[PET-MAD-S 1.6 (machine-learned potential)] MgK2H3F [Immm], (001) surface plane, 13.3 Å film: surface formation energy = 0.2 J/m^2
[GGA-PBEsol] NiPtF2 [R-3m], (11-20) surface plane, 4.2 Å film: surface formation energy = 1.0 J/m^2
[DFT-LDA] TiSiGe [P2/c], (001) surface, 8.4 Å film (remark: doubtful: it includes the strain energy of another functional's geometry): surface formation energy = 2.0 J/m^2
[MACE-MPA-0 (machine-learned potential)] SrSeO4 [I41/a], (001) surface, 9.1 Å film: surface formation energy = 0.4 J/m^2
[SevenNet-0 (machine-learned potential)] SrO2 [C2/c], (010) surface plane, 7.6 Å film: surface formation energy = 0.9 J/m^2
[SCAN+rVV10] TiTaAl4 [Cmcm], (010) surface, 6.1 Å film (remark: doubtful: it includes the strain energy of another functional's geometry): surface formation energy = 2.1 J/m^2
[vdW-DF3-opt1] ZnRu5Ta4 [P4/mmm], (110) surface plane, 8.9 Å film (remark: doubtful: it includes the strain energy of another functional's geometry): surface formation energy = 2.4 J/m^2
[r2SCAN+SOC] AgPd2Sr2 [P4/mbm], (100) surface plane, 11.1 Å film (remark: doubtful: it includes the strain energy of another functional's geometry): surface formation energy = 0.8 J/m^2
[r²SCAN] CoNb [Pnma], (001) surface plane, 7.5 Å film: surface formation energy = 2.5 J/m^2
[BEEF-vdW] PdZrSrTe3 [P2_1/m], (010) surface plane, 8.2 Å film (remark: doubtful: it includes the strain energy of another functional's geometry): surface formation energy = 0.6 J/m^2
[SevenNet-0 (machine-learned potential)] Sc5PdNi4 [P4/mmm], (110) surface, 8.9 Å film: surface formation energy = 1.1 J/m^2
[GGA-PBEsol] SnNiLa3 [P6_3/mmc], (10-10) surface plane, 6.4 Å film: surface formation energy = 0.7 J/m^2